Calculated properties

According to GGA-PBEsol, Cu2Mo2O7 (space group P-1, no. 2) has a formation energy of -1.53 eV/atom. At the GGA-PBEsol level, InGa3Al3Sb7 (space group R3m, no. 160) shows a formation energy of -0.10 eV/atom. According to HSE, CaZnCdSeO6 (space group R3) has a formation energy of -1.38 eV/atom. According to HSE, BaMn4O7 (space group P63/m, no. 176) (remark: not the ground state; doubtful: it includes the strain energy of another functional's geometry) has a formation energy of -2.00 eV/atom.